Task: estimate the PBE result for Hg2ZnTe3 in C2 (+2% biaxial strain in the (001) plane, other dimensions held) (remark: doubtful).
Answer: effective mass of electrons 0.37 m_0

Task: estimate the r2SCAN result for ordered Zn3Mo0.5W0.5N4 in Pm (+1% biaxial strain in the (010) plane) (remark: doubtful).
Answer: effective mass of electrons 1.57 m_0

Task: estimate the GLLB-SC result for InGa5N6 in Cm (+3% uniaxial strain along [100], other dimensions held).
Answer: effective mass of electrons 0.15 m_0

Task: estimate the WC result for palmierite-type Sr3V2O8.
Answer: effective mass of electrons 1.97 m_0